Crystal & Space group & System & Theory & Remark & Result \\
\hline
wurtzite AlN & P63mc & S on N's site next to a vacancy of N, charge +1, spin 1/2, about C1 symmetry, nucleus: Al with 4 N at 1.88 to 1.89 Å, 6.02 Å from the atom with the most spin & DD-PBE0 on HSE06 geometries & the isotropic part lacks core polarization & ²⁷Al Fermi contact coupling A$_{iso}$ 14.8 MHz; ²⁷Al anisotropic hyperfine constant b (A∥ = a + 2b) 1.39 MHz \\
β-Si$_{3}$N$_{4}$ & - & substitutional Hf impurity at the Si site neighboring a substitutional Mg impurity at the Si site, M$_{tot}$ = 0 μ_B at q = 0, M$_{tot}$ = 1 μ_B at q = -1 & DFT-r2SCAN & this method missed its lab check & (-/0) charge transition level above the VBM 0.02 eV; (-/0) charge transition level below the CBM 4.97 eV \\
an O vacancy with added F near the interface of amorphous Al2O3 on amorphous SiO2 & - & 2.1 Å into the amorphous Al2O3 from interface 1 & DFT-HSE06 & one site in one model; this method missed its lab check & isotropic Al-27 hyperfine coupling constant of the atom with the largest spin density, charge state 0 760.3 MHz \\
InGaZnO$_{4}$ with an amorphous structure & - & H atom (neighbours Zn at 1.58 Å (which has 3 O), Ga at 1.96 Å (3 O); nearest O at 2.41 and 2.70 Å) at an O vacancy holding one H (charge -1; as H on metal; the missing O was bonded to 2 Ga and 1 Zn; nearest metals Ga at 1.5 Å, Ga at 1.5 Å, Zn at 2.0 Å, Zn at 3.8 Å and In at 3.8 Å) & LAK on r²SCAN geometries & such values missed their lab check, which had only other elements; a learned potential made the glass; metals trap two of the electrons, and in HSE06 such forms are almost never as stable as charge +1 & quadrupolar coupling C_Q(²H) 0.060 MHz; EFG asymmetry parameter η 0.33 \\
nickel silicide Ni$_{3}$Si & Pm$\bar{3}$m, cubic & helium trapped by the nickel vacancy, He coordinated by 8 Ni and 4 Si & PBEsol on rescaled r²SCAN geometries & not checked against measurements & E$_{b}$ of interstitial He to the vacancy (no ZPE, E$_{b}$ > 0 for attraction) 2.96 eV; energy released when the vacancy captures an interstitial He atom (positive if exothermic, with r²SCAN zero-point correction) 2.96 eV \\
Si$_{2}$CN$_{4}$ & Aea2, orthorhombic & substitutional vanadium impurity at the C site & r²SCAN with HSE06 band edges & a charge may not be stable; the carriers may be the host's own; this method missed its lab check & highest stable charge state 2 e \\
m-ZrO$_{2}$ & - & substitutional C impurity at the O site neighboring a substitutional Cl impurity at the O site, charge 0, spin 1/2, on the O site with 4 Zr at a mean 2.21 Å and the O site with 3 Zr at a mean 2.09 Å, about C1 symmetry, nucleus: O with 3 Zr at 2.04 to 2.18 Å, 4.27 Å from the atom with the most spin & DFT-HSE06 & this charge is never the stable one; the sign means little, as η is near 1 & ¹⁷O quadrupole coupling constant 0.53 MHz; EFG asymmetry parameter η 0.94 \\
amorphous indium zinc oxide with an atomic In:Zn ratio of 1:5 & - & In atom (with a share of the trapped electrons; neighbours O at 2.14, 2.20, 2.33, 2.37 and 2.43 Å; nearest metal Zn at 2.90 Å; 1.94 Å from the defect) at an O vacancy (charge 0; the missing O was bonded to 2 In and 2 Zn; nearest metals Zn at 1.7 Å, In at 1.9 Å, In at 2.3 Å, Zn at 2.3 Å and Zn at 2.9 Å) & HSE06 on r²SCAN geometries & such values missed their lab check, which had only other elements; a learned potential made the glass; it may ionize in a larger cell & ¹¹⁵In C_Q 134 MHz; EFG asymmetry parameter η 0.18 \\
ordered Hf$_{0.5}$Zr$_{0.5}$O$_{2}$ & Pc, monoclinic & substitutional Si impurity at the Hf site, M$_{tot}$ = 1 μ_B at q = +1, M$_{tot}$ = 0 μ_B at q = 0 & HISS & it has rearranged away from the named sites; this method missed its lab check & (0/+) charge transition level above the VBM 1.57 eV; (0/+) charge transition level below the CBM 4.92 eV \\
Re_Ti substitutional defect in amorphous Ti$_{38}$B$_{25}$N$_{37}$ & - & site average & DFT-r2SCAN & not checked against measurements; a learned potential made the glass; sites were chosen for an easy hop of the host's atom & defect-pair binding energy with a neighbouring V_Ti (positive: attractive, negative: repulsive) -0.17 eV \\
tellurium-doped P6₃mc InN with 1.39% substitution on the nitrogen sublattice (4.5×10²⁰ dopant atoms/cm³) & - & neutral dopants arranged periodically, fixed undoped r2SCAN cell, without spin-orbit interaction & DFT-r2SCAN & not checked against measurements & Fermi level position above the CBM (pristine host, same electron density, compensating jellium) 1.255 eV \\
C$_{2}$H$_{6}$ adsorbed on the hydroxylated bixbyite In$_{2}$O$_{3}$ (111) surface (3.4 bridging OH nm⁻²) & - & intact molecule, surface coverage 0.56 nm^-2 & rev-vdW-DF2//r²SCAN+rVV10 & not checked against measurements & electronic adsorption energy ΔE$_{ads}$, exothermic negative -0.28 eV \\
4H-SiC & - & substitutional Be impurity at the Si site neighboring a substitutional P impurity at the Si site, 4H host, defect with charge -1 and Cs point-group symmetry & RPBE at r²SCAN's lattice & - & mean separation of the defect's phosphorus atom from 3 neighbouring carbon atoms 1.811 Å \\
a parallel bilayer of GaSe-type AlS in AbbA BccB stacking & - & sites lettered from the bottom, anions in capitals & HSE06-D3(BJ) on r²SCAN+rVV10 geometries & not checked against measurements & electrostatic potential offset between vacuum plateaus (top minus bottom) 11.4 mV \\
product complex (PC) for WCl$_{4}$F + HF → WCl$_{3}$F$_{2}$ + HCl (protolysis, gas phase) & - & spin doublet & ωB97X-D3(BJ) & - & S − S(separated reactants) at 298 K and 1 bar -127.7 J/(mol K); Hirshfeld fragment charge (first reactant) 0.01 e; sum of atomic spin populations over the first reactant 1.00 \\
Hf-O bond breaking by H$_{3}$PO$_{4}$(aq) in HfO$_{2}$ modeled as a Hf(OH)$_{2}$F-OHf(OH)$_{3}$ cluster & - & +3 explicit H₂O, c(etchant) = 1 mol/L, metal first coordinates the entering group, alternative to the most favorable path found & LC-ωPBE-D3(BJ)/SMD//B3LYP-D4 & this method missed its lab check; the metal has fewer neighbors than in many solids, so may react far more easily than its film; the metal may hold too few waters; ωB97M-V's barriers on metals are below measured ones; forms with a further bridge, which can be much lower, were left out & overall free-energy barrier ΔG‡ (25 °C, largest climb from the reactants or any earlier minimum) 51.9 kJ mol⁻¹ \\
SnSSe (S/Sn/Se, bottom to top) atop monolayer PtSe$_{2}$, AbC AcB stacking & - & bottom-up stacking notation, uppercase anions, strained into a commensurate 1×1 cell & rev-vdW-DF2 & not checked against measurements; rough, as the gap is nearly or fully closed & valence band maximum with respect to the top-surface vacuum level -5.402 eV; CBM energy referenced to the top-surface vacuum level -5.342 eV \\
the reaction Al(iPr-amd)I* → Al(iPr-amd)* + I* on Al/Cu-terminated η2-CuAl(001) (axes b < c < a) & - & iPr-amd: N,N'-diisopropylacetamidinate & harmonic transition-state theory on r²SCAN+rVV10//rev-vdW-DF2 & the same calculation in rev-vdW-DF2 missed its lab check on barriers & 200 °C forward rate constant, log10(k/s⁻¹) 6.2; 300 °C forward rate constant, log10(k/s⁻¹) 7.3; 400 °C forward rate constant, log10(k/s⁻¹) 8.1; common logarithm of the rate constant of the back reaction in s⁻¹ per site, at 300 °C and unit coverages 11.1 \\
reactant complex of the gas-phase protolysis Ir(EtCp)(CO)2 + HCl → IrCl(CO)2 + EtCpH & - & singlet; EtCpH: 1-ethylcyclopentadiene & ωB97X-D3(BJ) & - & length of the Ir–C bond that is cleaved in the reaction 2.24 Å; Mayer bond order of the Ir–C bond broken in the reaction 1.79; length of the H–Cl bond that is cleaved in the reaction 1.31 Å; Mayer bond order of the H–Cl bond broken in the reaction 0.86; Ir–Cl distance (bond formed in the reaction) 3.72 Å; bond order (Mayer) of the Ir–Cl bond formed on going from reactants to products 0.05 \\
CH$_{3}$CH$_{2}$OH* → CH$_{3}$CHOH* + H* on Ru(0001) precovered with 1.3 dmbd nm⁻² & - & 1.59 nm² cell, dmbd: 2,3-dimethylbutadiene & RPBE//rev-vdW-DF2 & - & transition-state energy relative to the separately adsorbed products 0.66 eV \\
indium phosphide InP & - & substitutional B impurity at the In site neighboring a H interstitial, charge -1, C3v symmetry, local vibrational mode: the 2nd highest of 7 found about its light atoms, a bend or wag of H across its bond to B, 2-fold degenerate & HSE06 at r²SCAN's lattice & the defect has a further local mode, which wasn't calculated & harmonic vibrational frequency (64-site supercell, single k-point) 981 cm-1 \\
MoF5 adsorbed on Si-terminated Mo3Si(110) precovered with 3.0 N(CH3)2 per nm² & - & 1.35 nm² cell & RPBE//rev-vdW-DF2 & the same calculation in rev-vdW-DF2 missed its lab check on clean surfaces; the layer rearranges into a higher form than its reference, and a lower one may exist; an adsorbed state may be short-lived & adsorption energy relative to that on the clean surface (positive = destabilized) 0.61 eV \\
uncovered (110) face of tungsten & - & C atom (bonded to H, 2 C and Co; one of 5 alike) of intact adsorbed CoCp(CO)2, areal coverage of 0.88 per square nanometer & r²SCAN+rVV10 & at best metastable, as a reacted form is lower & r(C-H) 1.08 Å; d$_{min}$(C–C) 1.42 Å; longest C–C bond length 1.43 Å; r(C-Co) 2.09 Å; vertical position with respect to the top non-H surface atom prior to adsorption 3.5 Å \\
SiH(OH)$_{2}$-H + H$_{2}$O$_{2}$ reaction (Si–H oxidation, aqueous) & - & concerted oxidation with 3 additional explicit waters, etchant concentration 1 mol L⁻¹ & ωB97M-V/SMD//B3LYP-D4 & this method missed its lab check & electronic energy of the reactant complex relative to the isolated reactants -39.5 kJ mol⁻¹; electronic energy of the transition state relative to the separated reactants (Si-O forms, H-O forms, Si-H breaks and O-O breaks) 68.6 kJ/mol; electronic energy change from the isolated reactants to the product complex -497.4 kJ mol⁻¹ \\